Within r2SCAN, AlTi (Cmme, #67) is found to have an electron-phonon interaction constant lambda of 0.806 and an electronic MFP λ<sub>e</sub> (T = 300 K) of 3.034 nm.

Within PBEsol, ZrAuCuIn (F-43m) (on the lattice of ZrIrCuIn) is found to have an electron-phonon interaction constant lambda of 0.458 and an electronic MFP λ<sub>e</sub> (T = 300 K) of 5.774 nm.

Within PBEsol, Ba2Sb (Fm-3m) (remark: doubtful: two programs disagree under PBEsol) is found to have an electron-phonon interaction constant lambda of 0.299.

Within r2SCAN, Al<sub>3</sub>Cu (C2/m, #12) is found to have an electron-phonon interaction constant lambda of 0.388 and an electronic MFP λ<sub>e</sub> (T = 300 K) of 15.79 nm.

Within r2SCAN, Ta (Im-3m) (+2.25% shear strain between [110] and [001]) is found to have an electron-phonon interaction constant lambda of 1.033 and an electronic MFP λ<sub>e</sub> (T = 300 K) of 3.320 nm. As measured, unstrained Ta (Im-3m) has an electron–phonon coupling constant of 0.69 (empirical, from tunnelling or Tc measurements).

Ag<sub>3</sub>Al<sub>5</sub> (Cmm2, #35) was studied in r2SCAN, where its electron-phonon interaction constant lambda equals 0.432 and its electronic MFP λ<sub>e</sub> (T = 300 K) equals 11.71 nm.

Within r2SCAN, Cu<sub>2</sub>Mo<sub>2</sub>RhRu<sub>3</sub> (Amm2, #38) is found to have an electron-phonon interaction constant lambda of 0.482 and an electronic MFP λ<sub>e</sub> (T = 300 K) of 5.205 nm.

PdRuZn<sub>2</sub> (Fm-3m, #225) was studied in r2SCAN, where its electron-phonon interaction constant lambda equals 0.192 and its electronic MFP λ<sub>e</sub> (T = 300 K) equals 13.33 nm.